Simulation summary

At the rev-vdW-DF2 level, a 5-layer stack of WSe2 in AbA BaB CbC BcB CbC stacking (sites lettered from the bottom, anions in capitals) (remark: not checked against measurements) shows an avg. ESP at layer 2 atoms minus avg. ESP at layer 1 atoms (bottom-up numbering) of 10.7 mV, an avg. ESP at layer 3 atoms minus avg. ESP at layer 2 atoms (bottom-up numbering) of 51.7 mV, an avg. ESP at layer 4 atoms minus avg. ESP at layer 3 atoms (bottom-up numbering) of 0.5 mV and an avg. ESP at layer 5 atoms minus avg. ESP at layer 4 atoms (bottom-up numbering) of -9.7 mV.
According to rev-vdW-DF2 with spin-orbit coupling, a 5-layer stack of BN in Ab Ca Ab Ca Ac stacking (sites lettered from the bottom, anions in capitals) (remark: not checked against measurements) has an avg. ESP at layer 2 atoms minus avg. ESP at layer 1 atoms (bottom-up numbering) of -103.0 mV, an avg. ESP at layer 3 atoms minus avg. ESP at layer 2 atoms (bottom-up numbering) of 131.9 mV, an avg. ESP at layer 4 atoms minus avg. ESP at layer 3 atoms (bottom-up numbering) of -133.9 mV and an avg. ESP at layer 5 atoms minus avg. ESP at layer 4 atoms (bottom-up numbering) of -30.8 mV.